First-principles data

crystal & case & theory & remark & Ir 4f7/2 BE (vs. E$_F$, one-point calibration to experiment) [eV] & Ir 4f7/2 BE shift from the substrate signal [eV] \\
\hline
bare Ir(111) & surface Ir atom (bonded to 9 Ir, and to O of the adsorbate; 0.1 Å above the adsorbate-free surface's top heavy atom; one of 2 alike) beside the adsorbed product of the step MoO2Cl2 → MoO2Cl* + Cl*, coverage 0.98 per nm² & PBEsol ΔSCF on r2SCAN+rVV10 geometries & its lab check passed, but had no case like this; the product may have lower forms & 60.68 & -0.13 \\